DFT results

crystal; case; method; remark; stable charge state q at E_F = E_V (4H-SiC) [e]; q(E_F = E_C), 4H-SiC [e]
vacant O site near the interface of SiO2 on 4H-SiC (0001) and (000-1); in a-SiO2 3.1 Å from interface 1, the Si-face 4H-SiC(0001)/a-SiO2 interface; HISS; "one site in one model; shallow levels aren't counted"; 2; 0.00